{"formula": "a shorted capacitor of tetragonal (P4mm) PbTiO3 (001) between Rh(001) electrodes", "case": "16 cation planes thick, ending in TiO2 below and PbO above, fcc Rh strained to fit the film, abrupt single-domain model, polarized toward the top interface, planes counted from the interface that the polarization points away from", "xc": "r2SCAN+rVV10", "remark": "not checked against measurements", "out-of-plane polar displacement of cations relative to anions in cation layer 13 [Å]": 0.34, "out-of-plane polar displacement of cations relative to anions in cation layer 14 [Å]": 0.48, "out-of-plane polar displacement of cations relative to anions in cation layer 15 [Å]": 0.35, "out-of-plane polar displacement of cations relative to anions in cation layer 16 [Å]": 0.49}
{"formula": "C dangling bond (backed by three Si, a C adatom over a second-layer C) with P in place of the C near the interface of SiO2 on the polar faces of 4H-SiC", "case": "depth 0.4 Å from interface 1 into amorphous SiO2, 4H-SiC Si face (0001)", "xc": "HSE06", "remark": "one site in one model", "net spin moment, q = -2 [Bohr magnetons]": 0.00, "nearest-neighbour distance of the P atom (P–Si), q = -2 [Å]": 2.235, "atomic charge of P in the intrinsic atomic orbital basis, charge state -2 [e]": -0.45}
{"formula": "gaseous La(SiMe3)Cl2", "case": "name: dichloro(trimethylsilyl)lanthanum", "xc": "PBE0-D3(BJ)//ωB97X-D3(BJ)", "remark": "not checked against measurements", "vertical ionization energy [eV]": 7.52, "adiabatic ionisation potential (AIP) [eV]": 6.73, "vertical electron affinity (VEA) [eV]": 0.81, "EA (adiabatic, to the rearranged anion) [eV]": 1.25, "vertical detachment energy (VDE) of the structurally rearranged anion [eV]": 1.52}
{"formula": "O2* on Al-terminated Ni2Al3(10-11)", "xc": "detailed balance with unit sticking on RPBE//rev-vdW-DF2", "remark": "the same calculation in rev-vdW-DF2 missed its lab check on binding energies; some starts fell apart, so it may be short-lived", "lg(k_des/s⁻¹) at T = 200 °C": -18.1, "lg(k_des/s⁻¹) at T = 300 °C": -12.1, "lg(k_des/s⁻¹) at T = 400 °C": -7.9}
{"formula": "T-phase (P42/nmc) ZrO2 (100) film with 8 layers of metal ions and vacuum on both sides", "case": "Miller indices based on a 3.6 × 3.6 × 5.2 Å unit cell, each surface carrying 3 extra O in peroxide form per 37 Å² cell", "xc": "r2SCAN+rVV10", "remark": "not checked against measurements; it may have no barrier to the lower form; only metastable", "average bond length in cation layer 1 from the surface with the higher vacuum level [Å]": 2.128, "average bond length in cation layer 2 from the surface with the higher vacuum level [Å]": 2.176, "average bond length in cation layer 3 from the surface with the higher vacuum level [Å]": 2.165, "average bond length in cation layer 4 from the surface with the higher vacuum level [Å]": 2.172, "average bond length in cation layer 5 from the surface with the higher vacuum level [Å]": 2.162, "average bond length in cation layer 6 from the surface with the higher vacuum level [Å]": 2.192}
{"formula": "sphalerite ZnTe", "case": "point defect Br_Te", "xc": "r2SCAN+rVV10 with HSE06 band edges", "remark": "such peaks were too low in GaN; this method missed its lab check on levels", "peak emission energy E_em for hole capture at charge -1 (if radiative) [eV]": 0.90}
{"formula": "amorphous mixed oxide of indium, gallium and zinc in the atomic proportions 5:1:3", "case": "O atom (bonded to 2 In, 1 Ga and 1 Zn; 2.79 Å from the defect) at an O vacancy with one H 3.8 Å away (charge -1; as H on metal; the missing O was bonded to 1 Ga and 2 Zn; the metals nearest to the vacant site are In at 1.6 Å, In at 1.8 Å, Zn at 1.9 Å, Zn at 3.5 Å and In at 3.6 Å)", "xc": "LAK on r2SCAN geometries", "remark": "such values missed their lab check; a learned potential made the glass; it may ionize in a larger cell; metals trap two of the electrons, and in HSE06 such forms are almost never as stable as charge +1", "oxygen-17 quadrupolar coupling C_Q [MHz]": 3.27}
{"formula": "ScF3(100) at its fivefold site", "case": "reaction Sc(SCH3)2* + F* → Sc vacancy + ScF(SCH3)2(g) at a top Sc atom (originally bonded to 5 F), 1.62 nm² cell", "xc": "r2SCAN+rVV10", "remark": "not checked against measurements; a state may be metastable; includes a rearrangement of the surface; the vacancy's form may be peculiar to r2SCAN+rVV10", "desorption energy (E_des) of the etch product [eV]": 5.93}
{"formula": "Mn-segregated Ir(111)/TiN(001) coincidence interface", "case": "one solute atom per 1.02 nm², with TiN strained 3.6% and 0.3% to fit a 16:11 surface-cell match at 4.3° rotation", "xc": "PBEsol", "remark": "the same calculation in r2SCAN missed its lab check; an idealized interface, with no sites tried inside the TiN", "solute-induced change in the work of separation per solute atom in the Rice-Wang model, solute on the TiN side after fracture (negative = embrittling) [eV]": 3.23}
{"formula": "NiAl", "sg": "#221", "case": "randomly distributed Ru_Ni substitutional defects, 24% of Ni sites, equivalent to 11.8 per 100 total lattice sites", "xc": "r2SCAN on PBEsol geometries", "DOS at E_F [states/(eV atom)]": 0.42}
{"formula": "Al2O3 on the As-terminated (001) face of GaAs", "case": "As atom (bonded to 1 As at 2.48 Å, 2 Ga at 2.49 to 2.52 Å and 1 Al at 2.77 Å; 0.0 Å from the defect's centre; 1.0 Å into the GaAs from the interface) at an As dangling bond (backed by two Ga and one Al) (charge +1; 1.0 Å into the GaAs from the interface) in a stack", "xc": "HSE06 ΔSCF", "remark": "atoms' shifts narrowly missed their lab check; one small model of the interface", "As 3d XPS chemical shift relative to the average binding energy inside defect-free GaAs [eV]": 0.46}
{"formula": "amorphous InZnO_x (In/Zn = 1/5)", "case": "O atom (neighbours Zn at 2.01 Å (which has 4 O), Zn at 2.02 Å (4 O), In at 2.07 Å (4 O), Zn at 2.13 Å (5 O); 2.55 Å from the defect) at an O vacancy (charge 0; the missing O was bonded to 3 In and 2 Zn; nearest metals In at 1.5 Å, Zn at 2.2 Å, Zn at 2.3 Å, In at 2.6 Å and In at 2.6 Å), 1 eV line broadening, absolute energy scale set by the measured peak of ZnO", "xc": "LAK with a full core hole on r2SCAN geometries", "remark": "such values missed their lab check; a learned potential made the glass", "O K-edge onset energy (σ = 0.25 Mb) [eV]": 531.17, "E_centroid (O K-edge XAS, 528–548 eV) [eV]": 538.09, "location of the 1st of 3 maxima in the O K-edge absorption cross-section [eV]": 535.0, "hν at the 2nd of 3 O K-edge absorption maxima [eV]": 536.8, "O K-edge XAS peak energy E_peak (3rd of 3) [eV]": 539.6}
{"formula": "Ge–Ge oxidation in GeH(GeH3)2–GeH3 (Ge cluster model) by ClO⁻(aq)", "case": "oxidation in a single elementary step, 1 molar etchant, 3 more waters included explicitly", "xc": "PBE0-D3(BJ)/SMD//B3LYP-D4", "remark": "this method missed its lab check; the change with temperature is unreliable; only the oxidant's O transfer was searched, and its Cl transfer may be much faster; ωB97M-V's barriers for Ge and SiGe are far above those from measured etch rates", "log10 of the Eyring rate constant per bond (s⁻¹) at 80 °C and 1 M etchant": -5.0}
{"formula": "zinc blende BN", "case": "point defect Cl_i, charge +1, defect conc. 1E20 cm-3, w/o free-carrier scattering", "xc": "PBEsol (partly with r2SCAN force constants) + T-matrix and Boltzmann transport", "remark": "the same calculation in r2SCAN missed its lab check on dopants that give free carriers; the defect's scattering is probably a little low; from a small supercell, whose images affect the defect strongly; rough, as an atom is too loosely held to be harmonic; rough, as its distortion may be an artifact of one k-point", "mean defect-induced phonon scattering rate at 3 THz [ns⁻¹]": 33, "mean defect-induced phonon scattering rate at 4 THz [ns⁻¹]": 19, "mean defect-induced phonon scattering rate at 6 THz [ns⁻¹]": 20, "mean defect-induced phonon scattering rate at 8 THz [ns⁻¹]": 150, "mean defect-induced phonon scattering rate at 12 THz [ns⁻¹]": 200, "mean defect-induced phonon scattering rate at 16 THz [ns⁻¹]": 160}
{"formula": "second intermediate in the aqueous cleavage of the Si-O bond of Si(OSiH3)2(OH)-OSiH3 (a cluster model of SiO2) by HF with HCl", "case": "3 further explicit waters, etchant at 1 mol/L, its parts already together, associative path; at this point: adduct", "xc": "B3LYP-D4/C-PCM", "Si–O(leaving group) distance [Å]": 1.662, "∠(new bond, bond to LG) [deg]": 91}
{"formula": "Mo(acac)3* ⟶ Mo(CH3C(O)CC(CH3)O)(acac)2* + H* over Mo(110) at a precoverage of 24.0 B nm⁻²", "case": "1.75 nm² cell, acac: acetylacetonate", "xc": "harmonic transition-state theory on r2SCAN+rVV10//rev-vdW-DF2", "remark": "the same calculation in rev-vdW-DF2 missed its lab check on clean surfaces' barriers; the search may have missed a lower arrangement of the layer; may be too fast, as any rise to the separated fragments isn't counted", "base-10 logarithm of the forward reaction rate constant in s⁻¹ at 200 °C": 3.9, "base-10 logarithm of the forward reaction rate constant in s⁻¹ at 300 °C": 5.5, "base-10 logarithm of the forward reaction rate constant in s⁻¹ at 400 °C": 6.7, "log10 of the reactive uptake coefficient per gas-surface collision at T = 300 °C": -1.4}
{"formula": "α-cristobalite SiO2(101) surface with 4.9 single silanol groups per nm²", "case": "band of the skeletal bend at O bonded to C and Ru (mixed with the skeletal bend at Ru bonded to four O; one mode per cell) at the reacting site after the step O-Ru(C5H5)* + HCOOH → O-Ru(O2CH)* + CpH (earlier: RuCp2 binds at O-H and loses Cp as CpH), A_cell = 1.6 nm²", "xc": "r2SCAN+rVV10", "remark": "such values missed their lab check in r2SCAN+rVV10; the product may have lower forms", "vibrational frequency in the harmonic approximation [cm^-1]": 802, "harmonic wavenumber ν̃ of the deuterated analogue (D instead of H) [cm^-1]": 793}
{"formula": "HfZrO4", "sg": "Pc", "case": "Sc on Hf's site next to Ti on Hf's site, polar orthorhombic phase, Hf and Zr in alternate (001) planes, charge -1, atom: Ti with 7 O at 1.83 to 2.44 Å, part of the defect", "xc": "r2SCAN ΔSCF", "remark": "such values missed their lab check, which had only other elements", "ΔE_B(Ti 2p) relative to Ti_Hf (q = 0) [eV]": -0.26, "initial-state term of ΔE_B(Ti 2p) (reference: Ti on the Hf site, defect charge 0) [eV]": -0.31, "final-state component of the Ti 2p CLS (vs. Ti_Hf with q = 0) [eV]": 0.05}
{"formula": "β-Ga2O3", "case": "nearest-neighbor Mg_Ga–F_O pair, charge +1, spin 1/2, on the O site with 3 Ga at a mean 1.91 Å and the Ga site with 6 O at a mean 2.00 Å, about C1 symmetry, nucleus: Ga with 6 O at 1.93 to 2.11 Å, 2.11 Å from the atom with the most spin", "xc": "r2SCAN on HSE06 geometries", "remark": "the isotropic part lacks core polarization; in a test radical the isotropic part was over 25% off the all-electron value", "Fermi contact term for ⁶⁹Ga [MHz]": -40.2, "⁶⁹Ga anisotropic hyperfine parameter b (A∥ = a + 2b) [MHz]": -0.64}
{"formula": "initially clean anatase TiO2(001) after adsorption of 1.6 HCl/nm²", "case": "A = 1.28 nm² per surface cell", "xc": "r2SCAN+rVV10", "remark": "a rebuilt layer, which a real surface needn't reach; from a provisional projection; the starting surface has a lower form", "mean ICOHP of the intact O–Ti back bonds before modification, for surface O bonded to 1 H of the added atoms [eV]": -7.91, "mean ICOHP per intact O–Ti back bond in the modified surface, surface O carrying 1 added H [eV]": -7.27}
{"formula": "gas-phase proton-transfer reaction SiBr2(OH)2 + H2O → SiBr(OH)3 + HBr", "xc": "PW6B95-D3(BJ)//ωB97X-D3(BJ)", "Δ_rH(298 K) [kJ mol⁻¹]": -26.1}
{"formula": "HBr adsorbed on AlN(0001), with OH on three in four of the top Al atoms and H2O on the rest", "case": "coverage 1.00 per nm², reacted: split into Br (unbound) and H (on O), 1 Br-H bond opened", "xc": "r2SCAN+rVV10", "remark": "not checked against measurements; the slab has an unscreened polarization field; the surface is metastable, as it has a lower form; other products may be lower", "energy change on reactive adsorption of the gas-phase molecule (negative if exothermic) [eV]": -1.13}
{"formula": "F-terminated bixbyite In2O3(111) (3.4 F nm⁻²)", "case": "ligand transfer F* + Ga(NMe2)3 → NMe2* + GaF(NMe2)2, which hands NMe2 to a top In atom (originally bonded to 3 O and 3 F), A = 1.78 nm² per surface cell", "xc": "r2SCAN+rVV10", "remark": "not checked against measurements; its electronic state is in doubt; the product has a lower form", "net reaction energy including product desorption, relative to the separated reactants [eV]": 1.19, "energy of the desorbed gaseous product relative to its adsorbed state [eV]": 2.48}
{"formula": "diffusion of the interstitial O along the coincidence interface of tetragonal WSi2(110) with Si-terminated 3C-SiC(111)", "case": "matched at 4:9 surface cells, rotated by 0.2°, SiC strained by -1.7% and -2.5%", "xc": "r²SCAN", "remark": "this method missed its lab check; an idealized interface", "migration barrier along [-111] [eV]": 2.25, "activation energy for in-plane migration normal to [-111] [eV]": 2.25, "migration barrier along the easiest direction, referenced to bulk [eV]": 1.30, "migration barrier in the easiest direction minus the bulk's, plus the segregation energy [eV]": -3.42}